Calculated properties

r2SCAN-L run on Cu₂ZnSiSSe₃ (No. 8), +1.6% (001) biaxial strain finished: volume per atom = 20.8 A^3/atom
PET-OMat-S (machine-learned potential) run on HfPd₂Ni (No. 139) finished: volume per atom = 15.2 A^3/atom
HSE run on Ca₂Cu₂NAs (No. 187) finished: volume per atom = 16.9 A^3/atom
GGA-PBEsol run on NaLa2TaO6 (P21/c), +2% uniaxial strain along [100] finished: volume per atom = 13.8 A^3/atom
r2SCAN+SOC run on GaAl₂N₃ (No. 9) finished: volume per atom = 10.7 A^3/atom
WC run on V₂Co₃Ni (No. 65), under 5 GPa pressure finished: volume per atom = 10.7 A^3/atom
rVV10 run on CoGe2I6 (C2/m) finished: volume per atom = 34.8 A^3/atom
GGA-PBEsol run on Ta₂TiMo₉ (No. 71) finished: volume per atom = 15.6 A^3/atom